Computed values

Formula	Space group	Case	Functional	Remark	Surface energy [J/m2]
Ca8As5Br	I-4	(121) surface	DFT-r2SCAN	may be polar	0.77
YPtCu	Cmcm	(011) surface plane	DFT-r2SCAN	-	1.27
Rb₂AsCl₅	P2₁/c	(100) surface plane	r²SCAN+rVV10	-	0.17
cubic spinel zinc orthogermanate	-	(110) surface plane	DFT-r2SCAN	-	1.21